PBEsol run on cubic Al2CoIr [No. 225] finished: electronic DOS in a window of about ±0.2 eV centered on the Fermi energy = 0.437 states/eV per atom, ⟨vF⟩ = 3.401 10⁵ m/s
HSE06@PBE run on HfZr3O8 [Pmm2], +1.2% uniaxial strain along [001] finished: calculated bandgap energy = 6.22 eV
PBE run on tetragonal SrBaOSe [No. 123] finished: K0 = 48 GPa
PET-OMAD-S+D3(BJ) (machine-learned potential) run on monoclinic ordered InSe0.25S0.75 [No. 6] (remark: without LO-TO splitting) finished: highest phonon wavenumber at q = 0 (without LO–TO splitting) = 304 cm⁻¹
r2SCAN run on trigonal Zn2Mg2S3Se [No. 156] finished: softest optical mode frequency at q = 0 (negative if unstable) = 46.74 cm⁻¹
r2SCAN+rVV10 run on monoclinic Mo2Nb2Se5Te3 [No. 6], -0.8% uniaxial strain along [001] finished: electronic DOS in a window of about ±0.4 eV centered on the Fermi energy = 0.376 states/eV per atom, E(ε) − E(0) = 0.302 meV atom⁻¹, uniaxial stress σ (positive in tension) = -0.354 GPa
PBE+D3(BJ) run on In4Te2SeS [P3m1], -0.5% biaxial strain in the (0001) plane finished: atomic volume = 30.9 Å^3/atom
PBE run on orthorhombic NbTiZrN3 [No. 44], -2.25% uniaxial strain along [100], other dimensions held finished: electronic DOS in a window of about ±0.2 eV centered on the Fermi energy = 0.406 states/eV per atom, E(ε) − E(0) = 8.769 meV atom⁻¹, uniaxial stress σ (positive in tension) = -11.42 GPa
PBEsol run on tetragonal scandium tantalate [No. 115], at 4.5 GPa finished: lattice constant a = 3.463 Å, unit cell dimension c = 5.080 Å, theoretical density = 7.902 g/cc, average nearest-neighbor distance ⟨dNN⟩ = 2.009 Å
r2SCAN run on orthorhombic CoNaKF4 [No. 42] (remark: doubtful: the cell isn't fully relaxed) finished: atomic volume = 14.2 Å^3/atom
GFN1-xTB (tight binding) run on tetragonal B3SbP4 [No. 115] finished: atomic volume = 14.4 Å^3/atom
PBE run on tetragonal copper aluminum oxide [No. 99] finished: ΔEf = -1.27 eV/atom